Simulation summary

Within r2SCAN meta-GGA, Mg2Au3Ga2 (space group C2/m) is found to have a D(E$_{F}$) of 0.24 per eV per atom.